Computed values

| formula | symmetry | case | functional | remark | result |
|---|---|---|---|---|---|
| ZrTe4 | P4/mcc | (110) surface | BEEF-vdW, on RPBE's structures | relaxed again to a volume 8% larger than its try's | adsorption energy of H by BEEF-vdW 0.76 eV; adsorption energy of S by BEEF-vdW 0.59 eV; adsorption energy of H less that of S by BEEF-vdW 0.16 eV |
| VFeCo4Ga2 | P4/mmm | - | r²SCAN | - | energy of formation -0.28 eV/atom |